Within HSE06, the point defect V_{Ge} in diamond-cubic germanium (total magnetic moment 2 μB for q = -2 and 1 μB for q = -3) (remark: the spin is unsure; from an extrapolated curve; such barriers missed their lab check, and real ones can be far lower) is found to have a classical activation energy for electron capture at charge -2, from the CC diagram of 0.03 eV.

The point defect W_{Hf} in HZO in Pc, #7 (total magnetic moment 0 μB for q = +2 and 1 μB for q = +1) was studied in HSE06 (remark: such barriers missed their lab check, and real ones can be far lower), where its classical activation energy for electron capture at charge +2, from the CC diagram equals 0.78 eV and its Marcus barrier for electron capture in charge state +2 equals 0.66 eV.

The point defect Cᵢ in 4H-silicon carbide in P6₃mc, #186 (total magnetic moment 0 μB for q = +2 and 1 μB for q = +1) was studied in HSE06 (remark: from an extrapolated curve; such barriers missed their lab check, and real ones can be far lower), where its classical activation energy for electron capture at charge +2, from the CC diagram equals 1.57 eV.

Within HISS, the point defect Mg_{Si} in c-silicon (total magnetic moment 2 μB for q = 0 and 1 μB for q = -1) (remark: the spin is unsure; the carrier changes its orbital on the way; from an extrapolated curve; such barriers missed their lab check, and real ones can be far lower) is found to have a classical activation energy for hole capture at charge -1, from the CC diagram of 0.62 eV.

The N_{O}-Hᵢ associate in monoclinic hafnium oxide (O site in a shell of 3 Hf, mean radius 2.08 Å, charge states +3 and +2 with net moments of 1 μB and 0 μB respectively, the +2 state being metastable) was studied in r2SCAN (remark: one charge is never the lowest (negative U); it has rearranged away from the named sites; the pair isn't bound at some charges; such barriers missed their lab check, and real ones can be far lower), where its classical activation energy for electron capture at charge +3, from the CC diagram equals 2.22 eV.

Within DD-r2SCAN, the point defect Cᵢ in wurtzite aluminum nitride in P6₃mc, #186 (μ_tot(q = -1) = 1 μB, μ_tot(q = -2) = 0 μB, q = -2 in a metastable atomic configuration) (remark: such barriers missed their lab check, and real ones can be far lower) is found to have a classical activation energy for electron capture at charge -1, from the CC diagram of 0.03 eV and a Marcus barrier for electron capture in charge state -1 of 0.02 eV.

Within DD-r2SCAN, the point defect Ir_{In} in zinc-blende indium phosphide (total magnetic moment 2 μB for q = 0 and 3 μB for q = -1) (remark: the spin is unsure; from an extrapolated curve; such barriers missed their lab check, and real ones can be far lower) is found to have a classical activation energy for hole capture at charge -1, from the CC diagram of 1.37 eV.

Within r2SCAN, S on O's site in InGaZnO4 in P2/m (with its cations ordered, on the O site with 2 Ga + 2 Zn neighbours at a mean 2.03 Å, net spin 0 μB at charge +2 and 1 μB at charge +1, in a metastable form at charge +2) (remark: one charge is never the lowest (negative U); one charge would lose its carrier to a band; one vibration describes it poorly; from an extrapolated curve; such barriers missed their lab check, and real ones can be far lower) is found to have a classical activation energy for electron capture at charge +2, from the CC diagram of 0.15 eV and a classical activation energy for hole capture at charge +1, from the CC diagram of 0.82 eV.